r2SCAN+rVV10 gives trigonal Ca$_{4}$Hf$_{5}$N$_{8}$ (P$\bar{3}$m1) a volumetric mass density of 8.35 g/cm³, an E$_{hull}$ (compound itself excluded from the hull) of 30 meV per atom, an E$_{coh}$ of 6.52 eV atom⁻¹ and a DOS(E$_{F}$) of 0.19 per eV per atom.
r2SCAN, from the optical spectrum gives Pt5Zn3 (Cmmm) an intraband plasma frequency of 5.15 eV.
r2SCAN+rVV10 gives Li2PdCl5 (C2/m) a volumetric mass density of 3.05 g/cm³, an E$_{coh}$ of 3.16 eV atom⁻¹ and a DOS(E$_{F}$) of 0.07 per eV per atom.
r2SCAN+rVV10 with independent particles and HSE06's gap, at long wavelengths predicts that delafossite silver indium oxide (R$\bar{3}$m) has an independent-particle birefringence Δn in the long-wavelength limit of 0.085 and a static refractive index in the independent-particle approximation of 2.16.